Calculated properties

zinc telluride, shear strain of +3.6% between the [110] and [001] directions | HISS | computed smallest direct gap 2.513 eV | hole mass (harmonic mean over directions) 0.259 m_e | energy relative to the unstrained cell 4.050 meV/atom | shear stress 1.281 GPa; vs measured: unstrained ZnTe (F-43m): band gap = 2.3 eV (300 K), hole mass = 0.6 m_e (300 K)
Ca₂TeF₂ [P-3m1] | vdW-DF2 | volume 22.2 Å³ per atom
RuWO₅ [C2/c] | PBEsol (remark: without LO-TO splitting) | highest zone-center phonon 888 cm⁻¹
SrSe [Pm-3m], on the lattice of BaSe | MS-B86bl | computed smallest direct gap 1.907 eV; vs measured: unstrained SrSe (NaCl structure, Fm-3m): smallest direct gap = 4.47 eV (2 K, at X)
Sc4As3S [Cmmm] | HSE06 | volume 19.7 Å³ per atom
PbMn2S6 [P-31m] | SevenNet-l3i5 (machine-learned potential) (remark: not the ground state; doubtful: it relaxed to a cell whose proportions differ from the given one's by over 8%) | shear modulus (Hill average) 13.77 GPa | Young's modulus (Hill average) 37.63 GPa | elastic constant C11 85.36 GPa | elastic constant C12 55.81 GPa | elastic constant C13 35.17 GPa | elastic constant C33 43.35 GPa
Cs₂Cu₂ZrTe₄ [C2] | r²SCAN | density 5.278 g/cm³ | mean distance to the nearest neighbour 2.905 Å | lattice constant a 12.63 Å | lattice constant b 12.62 Å | lattice constant c 8.478 Å | β of the conventional cell 112.1 °
In7PAs6 [R3m] | HSE03 | computed smallest direct gap 0.329 eV
Sn₄GeSi₃ [P3m1] | rSCAN | computed band gap 0.00 eV
Mg₂WO₅ [Cmcm] | HSE06 | computed band gap 3.83 eV
ilmenite-type zinc metagermanate [R-3], (11-20) biaxial strain, ε = -2.25% | r²SCAN | lattice constant c 13.55 Å | density 6.415 g/cm³ | mean distance to the nearest neighbour 1.882 Å | shortest distance from O to its first shell of neighbours 1.849 Å | longest distance from O to its first shell of neighbours 1.996 Å | strain normal to the (11-20) plane 1.692 %; vs measured: ZnGeO3 (ilmenite type, high-pressure phase, R-3): a = 4.957, c = 13.86 Å
Ba₂PBr [R-3m] | PBEsol (remark: without LO-TO splitting) | highest zone-center phonon 214 cm⁻¹
InGa₅P₆ [Pmm2], shear strain of +1.5% between the [100] and [010] directions | LDA | computed band gap 1.20 eV
Hg5ZnSe5Te [Pmm2] | LDA | formation energy -0.24 eV per atom
In₂AlN₂As [P3m1], +2% (0001) biaxial strain, out-of-plane dimension fixed | r²SCAN (remark: doubtful) | energy relative to the unstrained cell 9.489 meV/atom
CrIr₅ [P-62m] | LDA | density of states within about 0.2 eV of the Fermi level 0.839 states/eV per atom